Calculated properties

Within rev-vdW-DF2, Al(CH3CH(CH2)CH3)2(acac) adsorbed on Al/Rh-terminated RhAl(110) (acac: acetylacetonate) is found to have a C-H bond length within the adsorbate of 1.15 Å, a longest Al-O bond length within the adsorbate of 1.88 Å and a longest C-O bond length within the adsorbate of 1.46 Å.
CH4 on CH3/Ir(111) at a precoverage of 7.8 CH3/nm² (slab cell with a surface area of 1.03 nm²) was studied in rev-vdW-DF2, where its C-H bond length within the adsorbate equals 1.10 Å.
Within rev-vdW-DF2, CH3F adsorbed on the Si-terminated (10-11) surface of hexagonal MoSi2 is found to have a C-H bond length within the adsorbate of 1.10 Å and a C-F bond length within the adsorbate of 1.41 Å.
SiF3CH3/NiSi2(111) (Si-terminated) was studied in rev-vdW-DF2, where its C-H bond length within the adsorbate equals 1.10 Å, its C-Si bond length within the adsorbate equals 1.83 Å and its Si-F bond length within the adsorbate equals 1.59 Å.
CH2CHCH2 on Co/Si-terminated CoSi(100) in the presence of preadsorbed SiCl (8.5 × 10¹⁴ cm⁻²) (slab cell with a surface area of 1.17 nm²) was studied in rev-vdW-DF2 (remark: the program warned about an electronic state; an adsorbed state may be short-lived; the search may have missed a lower arrangement of the layer), where its C-H bond length within the adsorbate equals 1.09 Å and its C-C bond length within the adsorbate equals 1.38 Å.
Within rev-vdW-DF2, CH4* on Co/Si-terminated CoSi2(110) is found to have a C-H bond length within the adsorbate of 1.10 Å.
Within rev-vdW-DF2, CH4* on Al/Ni-terminated NiAl(110) is found to have a C-H bond length within the adsorbate of 1.10 Å.
SiBr3CH3 adsorbed on Si-terminated tetragonal WSi2(112) was studied in rev-vdW-DF2, where its C-H bond length within the adsorbate equals 1.10 Å, its C-Si bond length within the adsorbate equals 1.85 Å and its longest Si-Br bond length within the adsorbate equals 2.24 Å.